Simulation summary

TiNb2V [F-43m] was studied in r2SCAN (remark: doubtful: a missing or small moment may come from starting with too little spin, or none), where its lattice constant a equals 6.428 Å, its density equals 7.119 g/cm³, its mean distance to the nearest neighbour equals 2.783 Å and its shortest distance between two atoms equals 2.783 Å.
Li substituting for Mg in MgTaRuIr [F-43m] (1 in 8) was studied in r2SCAN, where its lattice constant a equals 6.218 Å, its mean distance from the doped site to its 8 nearest neighbours equals 2.674 Å and its change in volume per atom equals -0.796 %.
Within r2SCAN, SrIn6Ga2 [P4/mmm] is found to have a lattice constant a of 4.555 Å and a lattice constant c of 11.09 Å.
Within HSE06, ruthenium at the silicon position (Ru(Si)) in sinoite (Si2N2O) (25% Ru doping) is found to have a lattice constant a of 9.278 Å, a lattice constant b of 5.544 Å, a lattice constant c of 4.924 Å, a mean distance from the doped site to its 4 nearest neighbours of 1.910 Å and a change in volume per atom of 6.455 %.
Within HSE06, Mg3Cd2HgTe6 [Cm] is found to have a lattice constant a of 17.03 Å, a lattice constant b of 4.610 Å, a lattice constant c of 10.95 Å, a density of 5.066 g/cm³, a mean distance to the nearest neighbour of 2.810 Å and a β of the conventional cell of 105.5 °.
Within r2SCAN, vanadium at the titanium position in a sheet of TiCl2 (1 in every 12 substituted) is found to have a lattice constant a of 3.321 Å, a height between the outermost atoms of 3.176 Å, a mean distance from the doped site to its 6 nearest neighbours of 2.466 Å and a change in area per atom of 3.469 %.
Chlorine at the selenium position (Cl(Se)) (site 5 of 5) in Hf3TiSe5Te3 [P3m1] (5% Cl doping) was studied in r²SCAN+D3(BJ), where its lattice constant a equals 3.761 Å, its lattice constant c equals 25.68 Å, its mean distance from the doped site to its 3 nearest neighbours equals 2.684 Å and its change in volume per atom equals -0.475 %.
Iridium at the niobium position (Ir(Nb)) (site 1 of 3) in NbSe2 [P-6m2] (1 in every 12 substituted) was studied in rVV10, where its lattice constant a equals 3.496 Å, its lattice constant c equals 25.46 Å, its mean distance from the doped site to its 6 nearest neighbours equals 2.602 Å and its change in volume per atom equals -0.773 %.
Ta3V2CN4 [P-6m2] was studied in r2SCAN, where its lattice constant a equals 2.893 Å and its lattice constant c equals 13.90 Å.
Within r2SCAN, molybdenum at the chromium position (Mo(Cr)) (site 1 of 2) in HfNb2Cr2N5 [R3m] (1 in every 8 substituted) is found to have a lattice constant a of 3.105 Å, a lattice constant c of 36.99 Å, a mean distance from the doped site to its 6 nearest neighbours of 2.211 Å and a change in volume per atom of 0.681 %.
Niobium at the zirconium position (Nb(Zr)) (16-fold site) in ZrCuAl2 [C2/m] (1 in every 9 substituted) was studied in r2SCAN, where its lattice constant a equals 9.114 Å, its lattice constant b equals 5.263 Å, its lattice constant c equals 8.491 Å, its mean distance from the doped site to its 16 nearest neighbours equals 3.054 Å and its change in volume per atom equals -1.020 %.
Within r2SCAN, hafnium at the calcium position (Hf(Ca)) in Ca2Rh4NiB4 [Fmmm] (1 in every 8 substituted) is found to have a lattice constant a of 5.463 Å, a lattice constant b of 9.227 Å, a lattice constant c of 11.22 Å, a mean distance from the doped site to its 19 nearest neighbours of 2.992 Å and a change in volume per atom of -1.365 %.